tetragonal CsCa3O (P4/nmm) was studied in DFT (r2SCAN), where its energy of formation equals -1.00 eV per atom.

tetragonal Mg2PtO4 (I-42d) was studied in DFT (r2SCAN), where its energy of formation equals -2.01 eV per atom.